{"formula": "α-phase Ga2O3 (space group R-3c) with 3.12% of the Ga atoms replaced by Mo (1.3×10²¹ cm⁻³)", "case": "neutral dopants on a regular lattice, r2SCAN cell of the dopant-free crystal, SOC off", "xc": "TASK on r2SCAN geometries", "remark": "not checked against measurements; other states lie between the host-like edges", "calculated doping-induced band gap change between the host-like band edges [eV]": 0.130}
{"formula": "O-doped 2H-MoTe2 (P63/mmc) with 2.08% of Te sites substituted (5.4×10²⁰ cm⁻³)", "case": "periodically doped bulk layered solid, neutral dopants, cell held at the pristine r2SCAN+rVV10 size and shape, no spin-orbit interaction", "xc": "TASK on r2SCAN+rVV10 geometries", "remark": "the same calculation in HSE06 missed its lab check; other states lie between the host-like edges", "calculated doping-induced band gap change between the host-like band edges [eV]": -0.019}